Simulation summary

When the (001) surface of PaCl4 (space group I41/amd) (13.1 Å film) is calculated with DFT-r2SCAN (remark: doubtful: it includes the strain energy of another functional's geometry), the surface energy is 0.03 J/m².
When rhombohedral Mg3Au2Ag2 (10-11) (space group R-3m) (11.7 Å thin film) is calculated with MACE-MPA-0 (machine-learned potential) (remark: doubtful), the surface energy is 0.89 J/m².
We ran SOGGA on orthorhombic LuNi (010) (space group Pnma) (4.0 Å thin film) (remark: doubtful: it includes the strain energy of another functional's geometry) and found that its surface energy is 1.62 J/m².
When tetragonal ordered Sr0.8Ca0.2S (100) (space group I4/mmm) (8.4 Å thin film) is calculated with BLYP (remark: doubtful: it includes the strain energy of another functional's geometry), the surface energy is 0.70 J/m².
When tetragonal AuAgIn (110) (space group I4mm) (9.0 Å thin film) is calculated with DFT (LDA) (remark: doubtful: it includes the strain energy of another functional's geometry), the surface energy is 1.01 J/m².
We ran DFT-r2SCAN on trigonal Sc3Ru2Ir (10-10) (space group P-3m1) (11.7 Å thin film) and found that its surface energy is 2.27 J/m².
We ran r2SCAN+SOC on the (100) surface of MnPdNiGa (space group I-4m2) (3.8 Å film) and found that its surface energy is 1.52 J/m².
We ran EAM (force field) on the (001) surface of Mg2Au9 (space group C2/m) (18.7 Å film) and found that its surface energy is 1.28 J/m².
We ran rev-vdW-DF2 on orthorhombic Ti2Pt3 (010) (space group Cmcm) (4.7 Å thin film) (remark: doubtful: it includes the strain energy of another functional's geometry) and found that its surface energy is 1.86 J/m².
We ran PET-OMat-S (machine-learned potential) on trigonal Zr3MoAl2N2 (11-20) (space group P3m1) (4.8 Å thin film) and found that its surface energy is 1.74 J/m².
When the (11-20) surface of MgCdZn2Te4 (space group P3m1) (6.6 Å film) is calculated with r2SCAN+rVV10, the surface energy is 0.38 J/m².
We ran BEEF-vdW on orthorhombic Na2PtTe2 (010) (space group Cmc21) (11.4 Å thin film) (remark: doubtful: it includes the strain energy of another functional's geometry) and found that its surface energy is 0.43 J/m².
We ran MACE-MPA-0 (machine-learned potential) on tetragonal CoPt2 (001) (space group I41/amd) (5.7 Å thin film) and found that its surface energy is 2.29 J/m².
We ran MACE-MPA-0 (machine-learned potential) on tetragonal TiPt2Cu (110) (space group P4/mmm) (6.8 Å thin film) and found that its surface energy is 1.42 J/m².
We ran DFT-HSE06 on the (100) surface of AgZnPO4 (space group I-4) (10.2 Å film) and found that its surface energy is 0.54 J/m².
When tetragonal Y2Pd2Ga (101) (space group P4/mbm) (11.5 Å thin film) is calculated with DFT-r2SCAN, the surface energy is 1.25 J/m².
We ran r2SCAN+SOC on tetragonal Y5CuGa4 (101) (space group P4/mmm) (13.7 Å thin film) (remark: doubtful: it includes the strain energy of another functional's geometry) and found that its surface energy is 1.34 J/m².
We ran DFT-r2SCAN on orthorhombic barium triselenide (001) (space group Cmcm) (14.6 Å thin film) and found that its surface energy is 0.24 J/m².
When hexagonal Ni3In (0001) (space group P63/mmc) (10.4 Å thin film) is calculated with MACE-MPA-0 (machine-learned potential), the surface energy is 1.53 J/m².
When tetragonal B2CS (110) (space group I-42d) (5.8 Å thin film) is calculated with DFT (LDA) (remark: doubtful: it includes the strain energy of another functional's geometry), the surface energy is 1.99 J/m².
We ran WC on orthorhombic HfTa2C2 (010) (space group Immm) (8.6 Å thin film) (remark: doubtful: it includes the strain energy of another functional's geometry) and found that its surface energy is 2.56 J/m².
We ran PET-OMAD-S (machine-learned potential) on the (10-10) surface of MgSc3In2 (space group P-3m1) (12.9 Å film) and found that its surface energy is 1.22 J/m².
When monoclinic Sr3In4Al2 (010) (space group C2/m) (4.9 Å thin film) is calculated with vdW-DF (remark: doubtful: it includes the strain energy of another functional's geometry), the surface energy is 0.72 J/m².
When rhombohedral Na2Li2CaBi2 (11-20) (space group R-3m) (9.9 Å thin film) is calculated with DFT-r2SCAN, the surface energy is 0.45 J/m².